Calculated properties

| compound | system | theory | remark | isotropic HFCC (73Ge) of the atom with the largest spin population, charge state -1 [MHz] |
|---|---|---|---|---|
| O interstitial near the interface between HfO$_{2}$/SiO$_{2}$ and Si$_{0.5}$Ge$_{0.5}$(001) strained to Si | 0.1 Å into the amorphous SiO2 from interface 1, the upper (001) face of Si0.5Ge0.5 against SiO2, bonded to 2 Si at charge 0, bonded to 2 Si at charge -2 | HSE06 | one site in one model; the defect moves or rebonds away from this site; this method missed its lab check | -88.2 |